Task: estimate the vdW-DF-C09 result for a (11$\bar{2}$0)-oriented surface of AsPSb$_{2}$Zr$_{4}$ (P$\bar{3}$m1) (9.6 Å film) (remark: doubtful: it includes the strain energy of another functional's geometry).
Answer: surface energy per unit area 1.9 J m⁻²

Task: estimate the AM05 result for a substitutional Bi impurity at the Ge site in GeLa$_{3}$S$_{2}$ (P$\bar{3}$m1) (1 in 4).
Answer: ΔE$_{sub}$ -0.2 eV